Within r2SCAN meta-GGA, Cu3ScAl2O6 (C2/m) is found to have a bulk modulus of 173 GPa. Within DFT-LDA, TiMoSSe3 (P3m1) is found to have a bulk modulus of 52 GPa. Y3GaSe2 (Immm) was studied in GGA-PBEsol, where its bulk modulus equals 76 GPa. ordered Sr0.5Ba0.5Al (Amm2) was studied in GGA-PBEsol, where its bulk modulus equals 26 GPa. Within GGA-PBEsol, Y2GeS (R-3m) is found to have a bulk modulus of 79 GPa. ordered ScSi0.75Ge0.25 (Cm) was studied in GGA-PBEsol, where its bulk modulus equals 106 GPa. Rh4As4SeS3 (Cm) was studied in MACE-MPA-0+D3(BJ) (machine-learned potential), where its bulk modulus equals 171 GPa. Within GGA-PBEsol, Mo2IrNi (Pmm2) is found to have a bulk modulus of 301 GPa. Within GGA-PBEsol, GaAlAsN (Pmc21) is found to have a bulk modulus of 114 GPa. Al5P2As2Sb (Imm2) was studied in r2SCAN meta-GGA, where its bulk modulus equals 77 GPa. Nb3W5 (Im-3m) was studied in GGA-PBEsol, where its bulk modulus equals 270 GPa. Within GGA-PBEsol, CuAuMnGeSe4 (I-4) is found to have a bulk modulus of 64 GPa.